First-principles data

crystal, system, method, remark, result
surface decomposition of SiHCl3* to SiCl3* + H* on the Si termination of tetragonal-phase MoSi2(112), -, harmonic transition-state theory on r2SCAN+rVV10//rev-vdW-DF2, the same calculation in rev-vdW-DF2 missed its lab check on barriers, "log10 of the forward rate coefficient in s⁻¹ at 200 °C 6.3; log10 of the forward rate coefficient in s⁻¹ at 300 °C 7.3; log10 of the forward rate coefficient in s⁻¹ at 400 °C 8.0; log10 of the reverse rate constant in s⁻¹ at 300 °C, per site at unit coverages -4.2; log10 of the probability of reaction per surface impingement from the gas at 300 °C -5.4"
the reaction Ta((CH3)3CN)(NH)* → Ta((CH3)3CN)N* + H* on N-terminated ε-TaN(10-11), -, harmonic transition-state theory on r2SCAN+rVV10//rev-vdW-DF2, the same calculation in rev-vdW-DF2 missed its lab check on barriers, "log10 of the forward rate coefficient in s⁻¹ at 200 °C 3.8; log10 of the forward rate coefficient in s⁻¹ at 300 °C 5.3; log10 of the forward rate coefficient in s⁻¹ at 400 °C 6.4; log10 of the reverse rate constant in s⁻¹ at 300 °C, per site at unit coverages -1.2"
"loss of one Cl atom from adsorbed AlHCl to the Ir(111) surface, leaving AlH* and Cl*", -, harmonic transition-state theory on rev-vdW-DF2, "this method missed its lab check on barriers; a bond is so stretched that an adsorbate may be little more than its pieces; the barrier may be far too high, as the path may not begin at the reactant's lowest pose", log10 of the forward rate coefficient in s⁻¹ at 200 °C -1.9; log10 of the forward rate coefficient in s⁻¹ at 300 °C 0.7; log10 of the forward rate coefficient in s⁻¹ at 400 °C 2.4
reaction Ru(acac)2(CO)2* → Ru(acac)2(CO)* + CO* on Ru/Si-terminated CsCl-type RuSi(110), acac: acetylacetonate, harmonic transition-state theory on rev-vdW-DF2, this method missed its lab check on barriers, "log10 of the forward rate coefficient in s⁻¹ at 200 °C 9.2; log10 of the forward rate coefficient in s⁻¹ at 300 °C 9.8; log10 of the forward rate coefficient in s⁻¹ at 400 °C 10.2; log10 of the reverse rate constant in s⁻¹ at 300 °C, per site at unit coverages -3.3; log10 of the probability of reaction per surface impingement from the gas at 300 °C -2.6"
bond scission in adsorbed NHNH to give 2 NH* on Ru(10-15), -, harmonic transition-state theory on optB88-vdW//rev-vdW-DF2, the same calculation in rev-vdW-DF2 missed its lab check on barriers, "log10 of the forward rate coefficient in s⁻¹ at 200 °C 7.6; log10 of the forward rate coefficient in s⁻¹ at 300 °C 8.6; log10 of the forward rate coefficient in s⁻¹ at 400 °C 9.4; log10 of the reverse rate constant in s⁻¹ at 300 °C, per site at unit coverages -5.0; log10 of the probability of reaction per surface impingement from the gas at 300 °C 0.0"
reaction SiCH2CHCH2* → CH2CHCH2* + Si* on Si-terminated IrSi(011) (axes b < a < c), -, harmonic transition-state theory on optB88-vdW//rev-vdW-DF2, "the same calculation in rev-vdW-DF2 missed its lab check on barriers; only an estimate, as no saddle converged", "log10 of the forward rate coefficient in s⁻¹ at 200 °C 9.8; log10 of the forward rate coefficient in s⁻¹ at 300 °C 10.6; log10 of the forward rate coefficient in s⁻¹ at 400 °C 11.2; log10 of the reverse rate constant in s⁻¹ at 300 °C, per site at unit coverages 11.0"
dissociation step *AlH(CH3) → *AlH + *CH3 on the (110) facet of CoAl terminated by both Al and Co, -, harmonic transition-state theory on RPBE//rev-vdW-DF2, -, "log10 of the forward rate coefficient in s⁻¹ at 200 °C -6.9; log10 of the forward rate coefficient in s⁻¹ at 300 °C -3.5; log10 of the forward rate coefficient in s⁻¹ at 400 °C -1.2; log10 of the reverse rate constant in s⁻¹ at 300 °C, per site at unit coverages 5.6"
reaction Rh(EtCp)(cod)* → Rh(cyclo[C(CHCH3)CHCHCHCH])(cod)* + H* on Rh(111), "cod: 1,5-cyclooctadiene", harmonic transition-state theory on RPBE//rev-vdW-DF2, "the reactant is unbound in this method, so this means little", log10 of the forward rate coefficient in s⁻¹ at 200 °C 6.6; log10 of the forward rate coefficient in s⁻¹ at 300 °C 7.6; log10 of the forward rate coefficient in s⁻¹ at 400 °C 8.4